Calculated properties

Compound  Space group  Theory  Cell volume per atom [A^3/atom]
ordered TiIrSi0.25Ge0.75  Pm, #6  DFT-r2SCAN  15.0